Calculated properties

crystal & system & functional & remark & Fermi contact term for ¹¹⁵In [MHz] & ¹¹⁵In hyperfine interaction along the principal axis of weakest coupling [MHz] & A_mid(¹¹⁵In) (hyperfine principal value of intermediate magnitude) [MHz] & principal ¹¹⁵In hyperfine coupling constant of greatest magnitude [MHz] \\
\hline
reduced-density amorphous InGaZnO₄ (ρ = 5.24 g cm⁻³) & In atom (neighbours O at 2.07, 2.07, 2.13, 2.18 and 2.25 Å; nearest metal Ga at 2.92 Å; 4.97 Å from the defect) at an O vacancy (charge +1; the missing O was bonded to 1 In and 2 Zn; nearest metals Zn at 2.0 Å, In at 2.2 Å, Zn at 2.9 Å, Ga at 3.1 Å and Ga at 3.3 Å) & DFT (r2SCAN) & not checked against measurements; a learned potential made the glass; it may ionize in a larger cell; this method's Ga and In couplings were 30 to 70% too small in two measured radicals; the isotropic part lacks core polarization; this form is never the stable one in HSE06 & 246 & 244 & 244 & 250 \\